First-principles data

crystal; symmetry; case; method; remark; result
InGa3N4; P3m1; Mg on In's site, in equilibrium with the phases into which the crystal would decompose; r²SCAN with HSE06 band edges; further charges may be stable; energy of formation for net charge 0 with the electron chemical potential at the VBM 1.06 eV
monoclinic aluminum orthoniobate; -; W(Nb), Δμ at the growth limit of lowest defect ΔHf; r²SCAN with HSE06 band edges; -; "energy of formation for net charge +1 with the electron chemical potential at the VBM -2.75 eV; energy of formation for net charge 0 with the electron chemical potential at the VBM 0.80 eV"
thorium nitride fluoride; R3̄m; O(F), Δμ at the growth limit of lowest defect ΔHf; r²SCAN with HSE06 band edges; -; "energy of formation for net charge 0 with the electron chemical potential at the VBM 1.68 eV; energy of formation for net charge -1 with the electron chemical potential at the VBM 1.73 eV"
orthorhombic barium difluoride; -; S(F), Wyckoff position 4c at (0.47, 0.25, 0.83), growth conditions giving the defect its lowest formation energy; r²SCAN with HSE06 band edges; further charges may be stable; energy of formation for net charge +2 with the electron chemical potential at the VBM -3.65 eV
zinc monoxide; -; Mnᵢ, Δμ at the growth limit of lowest defect ΔHf; r²SCAN with HSE06 band edges; further charges may be stable; energy of formation for net charge +2 with the electron chemical potential at the VBM -1.83 eV
TiGe₂O₆; C2/c; Al(Ge), Δμ at the growth limit of lowest defect ΔHf; r²SCAN with HSE06 band edges; -; "energy of formation for net charge +2 with the electron chemical potential at the VBM 0.10 eV; energy of formation for net charge 0 with the electron chemical potential at the VBM 2.06 eV; energy of formation for net charge -1 with the electron chemical potential at the VBM 3.63 eV"
Ba₂ZnO₃; C2/c; Ba(Zn), Δμ at the growth limit of lowest defect ΔHf; r²SCAN with HSE06 band edges; further charges may be stable; energy of formation for net charge 0 with the electron chemical potential at the VBM 2.35 eV
Ba₃NF₃; P2₁/m; S(N), at the chemical potentials of the host's decomposition phases; r²SCAN with HSE06 band edges; further charges may be stable; "energy of formation for net charge +1 with the electron chemical potential at the VBM -0.80 eV; energy of formation for net charge 0 with the electron chemical potential at the VBM 1.47 eV"
Ag₃HfF₇; Cm; Nb(Hf), Δμ at the growth limit of lowest defect ΔHf; r²SCAN with HSE06 band edges; further charges may be stable; energy of formation for net charge +1 with the electron chemical potential at the VBM -1.63 eV
Ag₂HfF₆; P6̄2m; Nb(Hf), Δμ at the growth limit of lowest defect ΔHf; r²SCAN with HSE06 band edges; further charges may be stable; "energy of formation for net charge +1 with the electron chemical potential at the VBM -1.04 eV; energy of formation for net charge 0 with the electron chemical potential at the VBM 2.43 eV; energy of formation for net charge -1 with the electron chemical potential at the VBM 7.57 eV"
dirubidium tungstate; C2/m; Nb(W), Δμ at the growth limit of lowest defect ΔHf; r²SCAN with HSE06 band edges; further charges may be stable; "energy of formation for net charge 0 with the electron chemical potential at the VBM 1.30 eV; energy of formation for net charge -1 with the electron chemical potential at the VBM 3.83 eV"
Ba3Bi2(PO4)4; C2/c; Bi on Ba's site, site 4e at 0 0.05 0.25, in the growth that favours it most; r²SCAN with HSE06 band edges; -; energy of formation for net charge 0 with the electron chemical potential at the VBM 1.10 eV
layered perovskite Ca₃Ti₂O₇; -; Ni(Ti), Δμ at the growth limit of lowest defect ΔHf; r²SCAN with HSE06 band edges; -; "energy of formation for net charge +3 with the electron chemical potential at the VBM -0.94 eV; energy of formation for net charge +2 with the electron chemical potential at the VBM -0.70 eV; energy of formation for net charge 0 with the electron chemical potential at the VBM 0.50 eV"
moly disulfide; P6₃/mmc; Ta(Mo), Δμ at the growth limit of lowest defect ΔHf; r²SCAN+rVV10 with HSE06 band edges; "further charges may be stable; The perfect crystal gains by a distortion that a defect or a carrier set off in another calculation, so it is probably unstable at 0 K, and these numbers are for the undistorted form"; "energy of formation for net charge +1 with the electron chemical potential at the VBM 0.63 eV; energy of formation for net charge 0 with the electron chemical potential at the VBM 0.28 eV; energy of formation for net charge -1 with the electron chemical potential at the VBM 0.74 eV"
Sc₂WO₆; P4₂/mnm; Sc(W), Δμ at the growth limit of lowest defect ΔHf; r²SCAN with HSE06 band edges; further charges may be stable; "energy of formation for net charge -2 with the electron chemical potential at the VBM 7.31 eV; energy of formation for net charge -3 with the electron chemical potential at the VBM 8.24 eV"
Sr₅Ge₂N₆; C2/c; Geᵢ, at the chemical potentials of the host's decomposition phases; r²SCAN with HSE06 band edges; -; "energy of formation for net charge +4 with the electron chemical potential at the VBM -1.00 eV; energy of formation for net charge +3 with the electron chemical potential at the VBM -0.08 eV; energy of formation for net charge +2 with the electron chemical potential at the VBM 0.78 eV"
IGZO; R3m; Br(O), 3a (0, 0, 0.36), allowed μi giving the lowest defect ΔHf; r²SCAN with HSE06 band edges; further charges may be stable; energy of formation for net charge +1 with the electron chemical potential at the VBM -1.20 eV
KHfS₂F; P2₁/m; Ba(K), Δμ at the growth limit of lowest defect ΔHf; r²SCAN with HSE06 band edges; further charges may be stable; energy of formation for net charge 0 with the electron chemical potential at the VBM 0.39 eV
V₂WO₈; Cm; F(O), 2a (0.0, 0, 0.62), allowed μi giving the lowest defect ΔHf; r²SCAN with HSE06 band edges; further charges may be stable; energy of formation for net charge 0 with the electron chemical potential at the VBM 0.17 eV
Ba2TiO4; P21/c; interstitial O, in the growth that favours it most; r²SCAN with HSE06 band edges; -; energy of formation for net charge +2 with the electron chemical potential at the VBM 0.38 eV
rutile SnO2; P42/mnm; interstitial B, in the growth that favours it most; r²SCAN with HSE06 band edges; further charges may be stable; "energy of formation for net charge +3 with the electron chemical potential at the VBM -5.89 eV; energy of formation for net charge +2 with the electron chemical potential at the VBM -3.27 eV; energy of formation for net charge +1 with the electron chemical potential at the VBM -0.53 eV; energy of formation for net charge 0 with the electron chemical potential at the VBM 2.29 eV"
Ba₂Zr₇O₁₆; R3̄; Zrᵢ, Δμ at the growth limit of lowest defect ΔHf; r²SCAN with HSE06 band edges; further charges may be stable; energy of formation for net charge +1 with the electron chemical potential at the VBM 0.20 eV
LaSb₃O₉; Cmcm; v(La), Δμ at the growth limit of lowest defect ΔHf; r²SCAN with HSE06 band edges; -; energy of formation for net charge +3 with the electron chemical potential at the VBM 5.08 eV
W₂O₃(PO₄)₂; Pnma; Mo(W), Wyckoff position 4c at (0.2, 0.25, 0.6), growth conditions giving the defect its lowest formation energy; r²SCAN with HSE06 band edges; -; energy of formation for net charge -1 with the electron chemical potential at the VBM 3.19 eV